Calculated properties

Calculations on a magnesium-on-aluminum substitution neighboring a chlorine-on-oxygen substitution (MgAl–ClO) in sapphire (Al2O3) (charge +1, spin 1/2, about C1 symmetry, nucleus: Mg with 4 O at 1.86 to 2.22 Å and 1 Cl at 2.32 Å, part of the defect, 2.62 Å from the atom with the most spin) with HSE (remark: this charge is never the stable one; the isotropic part lacks core polarization) yield a ²⁵Mg principal hyperfine coupling constant of smallest magnitude of 0.74 MHz, a ²⁵Mg principal hyperfine coupling constant of intermediate magnitude of 1.33 MHz and a ²⁵Mg principal hyperfine coupling constant of largest magnitude of 1.34 MHz.
Calculations on a sodium-on-magnesium substitution neighboring a nitrogen-on-oxygen substitution (NaMg–NO) in MgO (#225) (charge -1, spin 1/2, about C4v symmetry, nucleus: Mg with 5 O at 2.09 to 2.14 Å and 1 N at 2.12 Å, 2.12 Å from the atom with the most spin, mean of 4 alike) with HSE (remark: the isotropic part lacks core polarization) yield a ²⁵Mg principal hyperfine coupling constant of smallest magnitude of 3.11 MHz, a ²⁵Mg principal hyperfine coupling constant of intermediate magnitude of 3.67 MHz and a ²⁵Mg principal hyperfine coupling constant of largest magnitude of 3.77 MHz.